Computed values

We ran PBEsol on RhFeP2 in P21/m and found that its volumetric mass density is 7.479 g cm⁻³, its average nearest-neighbor distance is 2.242 Å, its a is 5.197 Å, its unit-cell parameter b is 3.302 Å, its lattice parameter c is 5.712 Å and its ∠(a, c) of the conventional cell is 90.54 deg.

We ran HSE06 on V2WO8 in P1 and found that its calculated VBM–CBM gap is 1.56 eV.

When HfAu5 in Cmmm (constrained to the HfRh5 lattice) is calculated with r2SCAN+rVV10, the mean density of states in a window of roughly ±0.2 eV centred on EF is 0.434 states/eV per atom.

We ran PBEsol on Cu6InSn in P-6m2 ((0001)-plane biaxial strain: -1.5%) and found that its calculated VBM–CBM gap is 0.00 eV.

We ran r2SCAN on ScTaMoIr in F-43m (constrained to the TiTaMoIr lattice) and found that its calculated VBM–CBM gap is 0.00 eV.

We ran r2SCAN on Ba2AgAu4Sb3 in P-4m2 and found that its mean atomic volume is 26.0 Å^3/atom.

When La3Ta2N5O2 in I4/mmm is calculated with PBEsol, the E_form is -2.03 eV atom⁻¹.

When LuInCl2Br4 in C2 is calculated with r2SCAN, the harmonic average of the effective mass of holes over crystal directions is 1.574 m_e.